Calculated properties

* splitting of surface-bound SiH into adsorbed hydrogen and silicon atoms on Mo(321): optB88-vdW//rev-vdW-DF2 (remark: not checked against measurements) ΔE_r (each adsorbed species calculated separately) -0.70 eV
* CdTe [F-43m], Hg on Cd's site at the intrinsic stacking fault on (111), charge 0: HSE06 on r2SCAN geometries (remark: not checked against measurements) segregation energy at the site closest to the fault plane (negative = bound) 0.006 eV, segregation energy at the lowest-energy site near the fault (negative = bound) 0.002 eV